Calculated properties

Compound  Space group  System  Method  Remark  Result
tetragonal TaNbWMo  #99  -  DFT-r2SCAN  -  mean atomic volume 16.8 Å^3/atom
alpha-AlH3  -  at p = 20 GPa  DFT (LDA)  -  hole effective mass m_h* harmonically averaged over directions 0.570 m0
cubic Cr3Co  #223  ε_[001] = -1.6%, uniaxial  DFT-PBEsol  -  DOS near E_F (about ±0.2 eV) 1.450 states/eV per atom; spin polarization P close to the Fermi level -8.52 %; highest spin moment of any atom 0.645 Bohr magnetons; spin-orbit-induced magnetic anisotropy energy (positive for an easy axis) 0.007 meV/atom; magnetocrystalline anisotropy energy density (positive for an easy axis) 0.097 MJ/m³; atomic orbital magnetic moment (most magnetic element) 0.034 Bohr magnetons
tetragonal Sn4NO  #109  -  DFT-r2SCAN  -  heat of formation 0.14 eV/atom
Ge2S3Se  -  sheet, on the lattice of Sn2S3Se  DFT-PBEsol  -  hole effective mass m_h* harmonically averaged over directions 0.314 m0
orthorhombic WMn2InB4  #47  -  DFT (LDA)  doubtful  mean atomic volume 9.5 Å^3/atom
monoclinic Bi2AsSe2  #12  -  r2SCAN+D3(BJ)  -  calculated bandgap 0.22 eV
tetragonal VAu5Ag2  #139  -  vdW-DF-C09  -  magnetic moment per atom 0.32 μ_B/atom